Li₂NiGe (F4̄3m), (111) face, slab: large by the study of adsorption in BEEF-vdW (on RPBE's structures) => spread of the adsorption energy of H over BEEF-vdW's ensemble 0.08 eV, spread of the adsorption energy of N over BEEF-vdW's ensemble 0.21 eV, spread of the adsorption energy of H less that of N over BEEF-vdW's ensemble 0.17 eV
Ti₅C₄N (C2/m), (101) face by the study of adsorption in BEEF-vdW (on RPBE's structures) => spread of the adsorption energy of H over BEEF-vdW's ensemble 0.11 eV
Co₂OsGe₂As₄ (P2₁/c), (100) face, slab: large by the study of adsorption in BEEF-vdW (on RPBE's structures) => spread of the adsorption energy of H over BEEF-vdW's ensemble 0.11 eV, spread of the adsorption energy of S over BEEF-vdW's ensemble 0.09 eV, spread of the adsorption energy of H less that of S over BEEF-vdW's ensemble 0.12 eV
CmN (Fm3̄m), (100) face, slab: large by the study of adsorption in BEEF-vdW (on RPBE's structures) => spread of the adsorption energy of H over BEEF-vdW's ensemble 0.12 eV
C40 NbSi₂, (0001) face, slab: large by the study of adsorption in BEEF-vdW (on RPBE's structures) => spread of the adsorption energy of H over BEEF-vdW's ensemble 0.08 eV
Nb₁₄O₁₇ (Cmmm), (010) face, slab: large by the study of adsorption in BEEF-vdW (on RPBE's structures) => spread of the adsorption energy of H over BEEF-vdW's ensemble 0.18 eV
Ti2CuAuSi2 (P-4m2), (111) surface by the study of adsorption in BEEF-vdW (on RPBE's structures) => spread of the adsorption energy of H over BEEF-vdW's ensemble 0.07 eV
IrPd21Ge8Te6 (Cm), (001) surface by the study of adsorption in BEEF-vdW (on RPBE's structures) => spread of the adsorption energy of H over BEEF-vdW's ensemble 0.30 eV, spread of the adsorption energy of S over BEEF-vdW's ensemble 0.13 eV, spread of the adsorption energy of H less that of S over BEEF-vdW's ensemble 0.20 eV
CoTe₃ (P2₁/c), (100) face, slab: large by the study of adsorption in BEEF-vdW (on RPBE's structures) => spread of the adsorption energy of H over BEEF-vdW's ensemble 0.07 eV, spread of the adsorption energy of S over BEEF-vdW's ensemble 0.14 eV, spread of the adsorption energy of H less that of S over BEEF-vdW's ensemble 0.11 eV
Ag₄₈In₁₅P (P6̄m2), (0001) face, slab: large by the study of adsorption in BEEF-vdW (on RPBE's structures) => spread of the adsorption energy of H over BEEF-vdW's ensemble 0.24 eV, spread of the adsorption energy of Cl over BEEF-vdW's ensemble 0.17 eV, spread of the adsorption energy of H less that of Cl over BEEF-vdW's ensemble 0.20 eV
NbGaGe (Fdd2), (110) face, slab: large by the study of adsorption in BEEF-vdW (on RPBE's structures) => spread of the adsorption energy of H over BEEF-vdW's ensemble 0.07 eV, spread of the adsorption energy of N over BEEF-vdW's ensemble 0.26 eV, spread of the adsorption energy of H less that of N over BEEF-vdW's ensemble 0.25 eV
Pd₅GaAs (P4/mmm), (112) face, slab: large by the study of adsorption in BEEF-vdW (on RPBE's structures) => spread of the adsorption energy of H over BEEF-vdW's ensemble 0.12 eV, spread of the adsorption energy of O over BEEF-vdW's ensemble 0.24 eV, spread of the adsorption energy of H less that of O over BEEF-vdW's ensemble 0.21 eV
ZrCu2As2 (P-3m1), (01-11) surface, slab: large by the study of adsorption in BEEF-vdW (on RPBE's structures) => spread of the adsorption energy of H over BEEF-vdW's ensemble 0.14 eV, spread of the adsorption energy of CO over BEEF-vdW's ensemble 0.14 eV, spread of the adsorption energy of H less that of CO over BEEF-vdW's ensemble 0.08 eV
BiCu₃Te₄ (P4̄3m), (111) face, slab: large by the study of adsorption in BEEF-vdW (on RPBE's structures) => spread of the adsorption energy of H over BEEF-vdW's ensemble 0.05 eV, spread of the adsorption energy of CO over BEEF-vdW's ensemble 0.13 eV, spread of the adsorption energy of H less that of CO over BEEF-vdW's ensemble 0.13 eV
WCrAs4 (C2/m), (001) surface, slab: large by the study of adsorption in BEEF-vdW (on RPBE's structures) => spread of the adsorption energy of H over BEEF-vdW's ensemble 0.20 eV
Ni₂TiGe (Fm3̄m), (110) face, slab: large by the study of adsorption in BEEF-vdW (on RPBE's structures) => spread of the adsorption energy of H over BEEF-vdW's ensemble 0.05 eV, spread of the adsorption energy of N over BEEF-vdW's ensemble 0.32 eV, spread of the adsorption energy of H less that of N over BEEF-vdW's ensemble 0.29 eV